DFT results

rhombohedral Y8PSe3S4 (R-3m, rhombohedral) by r2SCAN => width of the energy range where the principal components of Re ε differ in sign 0.00 eV, average interband ε₂ between 800 and 2500 nm 26
monoclinic SrIrSb (C2/m, monoclinic) by r2SCAN+rVV10 => width of the energy range where the principal components of Re ε differ in sign 0.00 eV, average interband ε₂ between 800 and 2500 nm 20
tetragonal Nb5RuPt4 (P4/mmm, tetragonal) by r2SCAN => width of the energy range where the principal components of Re ε differ in sign 0.00 eV, average interband ε₂ between 800 and 2500 nm 48
rhombohedral Ca2Cu15Zn2 (R-3m, rhombohedral) by r2SCAN => width of the energy range where the principal components of Re ε differ in sign 0.00 eV, average interband ε₂ between 800 and 2500 nm 42
orthorhombic Pd3Au2Sn8 (Cmmm, orthorhombic) by r2SCAN => width of the energy range where the principal components of Re ε differ in sign 0.00 eV, average interband ε₂ between 800 and 2500 nm 63
Pd2GaAl4 (R-3m) by r2SCAN => width of the energy range where the principal components of Re ε differ in sign 0.00 eV, average interband ε₂ between 800 and 2500 nm 34
orthorhombic BaPd5Ge3 (Cmcm, orthorhombic) by r2SCAN => width of the energy range where the principal components of Re ε differ in sign 0.00 eV, average interband ε₂ between 800 and 2500 nm 40
orthorhombic Ni2CuAl (Cmmm, orthorhombic) by r2SCAN => width of the energy range where the principal components of Re ε differ in sign 0.00 eV, average interband ε₂ between 800 and 2500 nm 32
tetragonal ScZn8 (I4/mmm, tetragonal) by r2SCAN => width of the energy range where the principal components of Re ε differ in sign 0.00 eV, average interband ε₂ between 800 and 2500 nm 66
orthorhombic Sn3BiAs4 (Cmmm, orthorhombic) by r2SCAN+rVV10 => width of the energy range where the principal components of Re ε differ in sign 0.00 eV, average interband ε₂ between 800 and 2500 nm 53
tetragonal Pd5In2Sn (I4/mmm, tetragonal) by r2SCAN => width of the energy range where the principal components of Re ε differ in sign 0.00 eV, average interband ε₂ between 800 and 2500 nm 24
tetragonal CsCo2As2 (I4/mmm, tetragonal) by r2SCAN => width of the energy range where the principal components of Re ε differ in sign 0.06 eV, average interband ε₂ between 800 and 2500 nm 9.7
tetragonal Sc2Ir4GaSi3 (P-4m2, tetragonal) by r2SCAN => width of the energy range where the principal components of Re ε differ in sign 0.00 eV, average interband ε₂ between 800 and 2500 nm 32
trigonal Ti4Ga2CO (P-3m1, trigonal) by r2SCAN => width of the energy range where the principal components of Re ε differ in sign 0.00 eV, average interband ε₂ between 800 and 2500 nm 39
monoclinic Ca2Cu2Ge (C2/c, monoclinic) by r2SCAN => width of the energy range where the principal components of Re ε differ in sign 0.00 eV, average interband ε₂ between 800 and 2500 nm 38
tetragonal Sr2Ag4Zn3Al (P-4m2, tetragonal) by r2SCAN => width of the energy range where the principal components of Re ε differ in sign 0.00 eV, average interband ε₂ between 800 and 2500 nm 46
trigonal YSc3C2Te2 (P3m1, trigonal) by r2SCAN => width of the energy range where the principal components of Re ε differ in sign 0.15 eV, average interband ε₂ between 800 and 2500 nm 6.4
Sc5Pt6Sn (Immm) by r2SCAN => width of the energy range where the principal components of Re ε differ in sign 0.00 eV, average interband ε₂ between 800 and 2500 nm 46
tetragonal BaNi5InP2 (P4/mmm, tetragonal) by r2SCAN => width of the energy range where the principal components of Re ε differ in sign 0.00 eV, average interband ε₂ between 800 and 2500 nm 22
monoclinic Cu5Sn (C2, monoclinic) by r2SCAN => width of the energy range where the principal components of Re ε differ in sign 0.00 eV, average interband ε₂ between 800 and 2500 nm 44
orthorhombic Sr3Ir3Ga8 (Immm, orthorhombic) by r2SCAN => width of the energy range where the principal components of Re ε differ in sign 0.00 eV, average interband ε₂ between 800 and 2500 nm 33
hexagonal Mg6AuAl2 (P-62m, hexagonal) by r2SCAN => width of the energy range where the principal components of Re ε differ in sign 0.00 eV, average interband ε₂ between 800 and 2500 nm 66
orthorhombic dinickel boride (Ni2B) (Pnma, orthorhombic) by r2SCAN => width of the energy range where the principal components of Re ε differ in sign 0.00 eV, average interband ε₂ between 800 and 2500 nm 39
HfTiZn6 (P-6m2) by r2SCAN => width of the energy range where the principal components of Re ε differ in sign 0.00 eV, average interband ε₂ between 800 and 2500 nm 33
Ti2Ge (P-62m) by r2SCAN => width of the energy range where the principal components of Re ε differ in sign 0.00 eV, average interband ε₂ between 800 and 2500 nm 34
monoclinic Ca7Mg3 (C2/m, monoclinic) by r2SCAN => width of the energy range where the principal components of Re ε differ in sign 0.00 eV, average interband ε₂ between 800 and 2500 nm 28
FeCo7 (Cmmm) by r2SCAN => width of the energy range where the principal components of Re ε differ in sign 0.00 eV, average interband ε₂ between 800 and 2500 nm 31
NiCu5Zn4 (P4/mmm) by r2SCAN => width of the energy range where the principal components of Re ε differ in sign 0.00 eV, average interband ε₂ between 800 and 2500 nm 30
orthorhombic LiBaTl4 (Cmcm, orthorhombic) by r2SCAN => width of the energy range where the principal components of Re ε differ in sign 0.00 eV, average interband ε₂ between 800 and 2500 nm 54
trigonal Ca2InGa6 (P-3m1, trigonal) by r2SCAN => width of the energy range where the principal components of Re ε differ in sign 0.00 eV, average interband ε₂ between 800 and 2500 nm 63
tetragonal Y2Pt4Al3Si (P-4m2, tetragonal) by r2SCAN => width of the energy range where the principal components of Re ε differ in sign 0.00 eV, average interband ε₂ between 800 and 2500 nm 45
monoclinic Y3Zr2NbN6 (C2/m, monoclinic) by r2SCAN => width of the energy range where the principal components of Re ε differ in sign 0.00 eV, average interband ε₂ between 800 and 2500 nm 26